{"formula": "P6/mmm YSi2(11-20) on F-43m AlAs(110)", "xc": "r²SCAN+rVV10", "remark": "this method failed a lab check: work of separation", "work of separation [J/m²]": 0.663}
{"formula": "I4mm BaSrTi2O6(110) [perovskite (100)] on Pm-3m KZnF3(100)", "xc": "r²SCAN+rVV10", "work of separation [J/m²]": 2.07, "shortest distance across [Å]": 1.95, "interface dipole [eV]": -2.02}
{"formula": "orthorhombic Ca₃SiO(100) on top of cubic BeS(110)", "xc": "r²SCAN+rVV10", "work of separation [J/m²]": 0.559, "shortest distance across [Å]": 2.78, "interface dipole [eV]": -1.44}
{"formula": "P42/mnm FeGa3(001) on Fd-3m Si(100)", "xc": "r²SCAN+rVV10", "work of separation [J/m²]": 2.49, "shortest distance across [Å]": 2.18, "interface dipole [eV]": -0.629}
{"formula": "cubic Mg₂Sn(110) on top of tetragonal CuInS₂(110)", "xc": "r²SCAN+rVV10", "work of separation [J/m²]": 1.05, "shortest distance across [Å]": 2.35, "interface dipole [eV]": -0.974}
{"formula": "cubic TiN(100) on top of cubic Cu₃VS₄(110)", "xc": "r²SCAN+rVV10", "remark": "this method failed a lab check: work of separation", "work of separation [J/m²]": 0.924}
{"formula": "γ-Sr₂GeSe₄(010) on top of tetragonal HfO₂(100), lattice match 2", "xc": "r²SCAN+rVV10", "work of separation [J/m²]": 0.809, "shortest distance across [Å]": 2.38, "interface dipole [eV]": -0.413}
{"formula": "rhombohedral Ba₃Nb₂O₈(011̄2) on top of cubic BAs(110)", "xc": "r²SCAN+rVV10", "work of separation [J/m²]": 1.06, "shortest distance across [Å]": 1.43, "interface dipole [eV]": -1.57}
{"formula": "Fd-3m Ti2C(100) on Fm-3m TaN(100)", "xc": "r²SCAN+rVV10", "work of separation [J/m²]": 4.80, "shortest distance across [Å]": 2.01, "contact potential [eV]": 0.749}
{"formula": "tetragonal MgF₂(101) on top of α-Mg₃Sb₂(011̄1), lattice match 2", "xc": "r²SCAN+rVV10", "work of separation [J/m²]": 0.246, "shortest distance across [Å]": 2.04, "interface dipole [eV]": -0.274}
{"formula": "I4/mcm Ta5Si3(211) on P4/nmm Ba2OTe(001)", "xc": "r²SCAN+rVV10", "remark": "this method failed a lab check: work of separation", "work of separation [J/m²]": 0.881}
{"formula": "rock-salt MgO(100) on top of half-Heusler NbFeSb(100)", "xc": "r²SCAN+rVV10", "work of separation [J/m²]": 1.13, "shortest distance across [Å]": 1.92, "interface dipole [eV]": -0.854}